Simulation summary

At the ωB97X-D3(BJ) level, gaseous PhCHO (name: benzaldehyde) shows a bond length between C and O of 1.209 Å, a shortest C–H bond length of 1.093 Å, a maximum C–H bond length of 1.119 Å, a shortest C–C bond length of 1.392 Å and a maximum carbon-carbon bond distance of 1.489 Å. According to ωB97X-D3(BJ), gaseous OCH2CF3 (name: 2,2,2-trifluoroethoxyl radical) has a bond length between C and O of 1.358 Å, a bond length between C and H of 1.102 Å, an internuclear separation R(C–C) of 1.527 Å and a bond length between C and F of 1.347 Å.